DFT results

Compound	Symmetry	Case	Theory	Remark	Result
monoclinic HfO2	P21/c, monoclinic	Sr_{Hf}–C_{O} center, charge +2, on the O site with 3 Hf at 2.04 to 2.14 Å, atom: C with 2 O at 1.30 to 1.35 Å and 2 Hf at 2.38 to 2.58 Å, part of the defect	r2SCAN	-	net Bader charge on C in the ground state 1.16 e
bare wurtzite ZnO(10-10) surface	-	C atom (in CH3; bonded to 3 H, and to Zn of the surface) of the adsorbed product of the step GaMe3 → GaMe2* + Me*, areal coverage of 0.75 per square nanometer	r2SCAN on r2SCAN+rVV10 geometries	the product may have lower forms	C Bader charge (ground state) -0.23 e; atoms-in-molecules (AIM) charge on C with the core vacancy present and its charge counted -1.15 e; increase in the adsorbate's Bader electron population with the core hole (an overestimate of the charge transfer) 0.40
Pt(111) surface with a 1/4 ML (2×2) oxygen overlayer in fcc hollow sites	-	C atom (in C9H15Pt; bonded to 3 H and Pt; 5.1 Å above the adsorbate-free surface's top heavy atom) of the adsorbed product of the step Pt(MeCp)Me3 → C9H15Pt* + H* (Pt(MeCp)Me3 dissociates at a C-H bond of the ring's methyl), areal coverage of 0.94 per square nanometer	r2SCAN on r2SCAN+rVV10 geometries	the program warned about the relaxation's electronic state; the product may have lower forms	C Bader charge (ground state) -0.04 e
a-SiO2 with OH coverage of 4.1 nm⁻²	-	C atom (in C3H7O2V; bonded to 3 H and C; one of 2 alike) of the adsorbed product of the step O-H* + O-VO(OiPr)2* → (O)2VO(OiPr)* + iPrOH (earlier: VO(OiPr)3 binds at O-H and loses OiPr as iPrOH), areal coverage of 0.69 per square nanometer	r2SCAN on r2SCAN+rVV10 geometries	one small patch, and a learned potential made the glass; the surface is metastable, as it has a lower form; the product may have lower forms	C Bader charge (ground state) 0.07 e; atoms-in-molecules (AIM) charge on C with the core vacancy present and its charge counted -1.09 e; increase in the adsorbate's Bader electron population with the core hole (an overestimate of the charge transfer) 0.14; initial-state C 1s CLS range over like atoms (max − min) 0.24 eV
clean NiSi(010) surface (indexed in Pnma with b as the shortest axis)	-	C atom (bonded to 3 H and N; one of 8 alike) of intact adsorbed Sn(NMe2)4, areal coverage of 0.44 per square nanometer	r2SCAN on r2SCAN+rVV10 geometries	the thin slab distorts; the surface is metastable, as it has a lower form; at best metastable, as a reacted form is lower; a charge-transfer final state, so the main line may lie higher	atoms-in-molecules (AIM) charge on C with the core vacancy present and its charge counted -0.76 e; increase in the adsorbate's Bader electron population with the core hole (an overestimate of the charge transfer) 0.51
4H-SiC	P63mc	Ti on Si's site next to interstitial C, 4H polytype, charge 0, on the Si site with 4 C at 1.88 to 1.89 Å and the C site with 4 Si at 1.89 Å	r2SCAN	-	C Bader charge (one atom, 1.0 Å from the defect center) -1.21 e; C Bader charge (one atom, 1.4 Å from the defect center) -1.33 e; mean Bader charge per atom for 2 C atoms lying 2.2 Å from the defect center -2.54 e; Si Bader charge (one atom, 2.7 Å from the defect center) 2.75 e; C Bader charge (one atom, 2.8 Å from the defect center) -2.59 e; mean Bader charge per atom for 2 Si atoms lying 2.8 Å from the defect center 2.76 e
corundum (Al2O3)	-	Y_{Al}–C_{Al} center, charge +1, atom: C with 3 O at 1.30 Å and 1 Y at 3.12 Å, part of the defect	r2SCAN	-	net Bader charge on C in the ground state 2.32 e
clean β-Si3N4(0001) surface	-	C atom (in CH3; bonded to 3 H, and to Si of the surface) of reacted SiHMe3 (split into C2H7Si (on N and Si) and CH3 (on Si)), areal coverage of 0.67 per square nanometer	r2SCAN on r2SCAN+rVV10 geometries	the surface is metastable, as it has a lower form; other products may be lower	C Bader charge (ground state) -0.80 e; atoms-in-molecules (AIM) charge on C with the core vacancy present and its charge counted -1.46 e; increase in the adsorbate's Bader electron population with the core hole (an overestimate of the charge transfer) 0.25
pristine tungsten (110) substrate	-	C atom (bonded to 3 H and N; one of 6 alike) of intact adsorbed HfCp(NMe2)3, areal coverage of 0.88 per square nanometer	r2SCAN on r2SCAN+rVV10 geometries	partly dissociated, with a bond stretched by over 18%	C Bader charge (ground state) 0.35 e; initial-state C 1s CLS range over like atoms (max − min) 0.51 eV
clean TiN(100) surface	-	C atom (in CH3Cl2Si; bonded to 3 H and Si) of reacted SiMeCl3 (split into CH3Cl2Si (on Ti) and Cl (on Ti)), areal coverage of 0.86 per square nanometer	r2SCAN on r2SCAN+rVV10 geometries	other products may be lower; the hole is probably overscreened in this small cell; a charge-transfer final state, so the main line may lie higher	atoms-in-molecules (AIM) charge on C with the core vacancy present and its charge counted -1.38 e; increase in the adsorbate's Bader electron population with the core hole (an overestimate of the charge transfer) 0.51
V2N	P-31m	interstitial C, another low site, C takes a site of N and pushes that atom out, C next to 6 V, host N displaced off the lattice sites, 0.02 Å from the nearest ideal N site	r2SCAN	-	Bader charge on C -1.86 e; Bader atomic volume of carbon 10.5 Å³
pristine cobalt (0001) substrate	-	C atom (bonded to 2 H and 2 C; one of 2 alike) of intact adsorbed tricarbonyl(1,3-cyclohexadiene)ruthenium, areal coverage of 1.19 per square nanometer	r2SCAN on r2SCAN+rVV10 geometries	the hole is probably overscreened in this small cell; a charge-transfer final state, so the main line may lie higher	atoms-in-molecules (AIM) charge on C with the core vacancy present and its charge counted -1.07 e; increase in the adsorbate's Bader electron population with the core hole (an overestimate of the charge transfer) 0.79
distorted, bare (100) slab of cubic TaN	-	C atom (bonded to 3 C) of intact adsorbed Ru(EtCp)2, areal coverage of 0.65 per square nanometer	r2SCAN on r2SCAN+rVV10 geometries	the thin slab distorts; the surface is metastable, as it has a lower form; a lower magnetic state wasn't used; partly dissociated, with a bond stretched by over 18%; a bond of the surface opens	C Bader charge (ground state) 0.01 e; atoms-in-molecules (AIM) charge on C with the core vacancy present and its charge counted -1.23 e; increase in the adsorbate's Bader electron population with the core hole (an overestimate of the charge transfer) 0.90
hydroxylated monoclinic ZrO2(-111) surface (4.5 bridging OH/nm²)	-	C atom (bonded to 3 H and N; one of 2 alike) of intact adsorbed HNMe2, areal coverage of 0.75 per square nanometer	r2SCAN on r2SCAN+rVV10 geometries	-	C Bader charge (ground state) 0.26 e; atoms-in-molecules (AIM) charge on C with the core vacancy present and its charge counted -0.81 e; increase in the adsorbate's Bader electron population with the core hole (an overestimate of the charge transfer) 0.12; initial-state C 1s CLS range over like atoms (max − min) 0.06 eV
hydroxylated β-Ga2O3(010) at a terminal OH coverage of 5.8 nm⁻² and a bridging OH coverage of 5.8 nm⁻²	-	C atom (in C4H10GaO; bonded to 2 H, O and C) of the adsorbed product of the step O-GaEt2* + N2O → O-GaEt(OEt)* + N2 (earlier: GaEt3 binds at O-H and loses Et as C2H6), areal coverage of 0.73 per square nanometer	r2SCAN on r2SCAN+rVV10 geometries	the product may have lower forms	C Bader charge (ground state) 0.52 e; atoms-in-molecules (AIM) charge on C with the core vacancy present and its charge counted -0.60 e; increase in the adsorbate's Bader electron population with the core hole (an overestimate of the charge transfer) 0.16
MoSi2	I4/mmm, tetragonal	(001) cleavage through a layer of substitutional C on Si sites, C11b-type structure, C coverage 2.44 nm⁻² (1 per 4 in-plane primitive cells), neutral supercell, cut across a 1.33 Å interplanar gap, both faces Si-terminated, C on the post-cleavage relaxed surface	r2SCAN	-	Bader charge on C -1.60 e; minimum C-Si distance 1.894 Å; vertical position of C with respect to the outermost host atom (positive outward) -0.84 Å